Computed values

r2SCAN gives Pd3PtIn [P-1] an In 5p electron count per atom (filled states) of 2.0 and an In 5p-band center vs. E_F (occupied states) of -3.85 eV.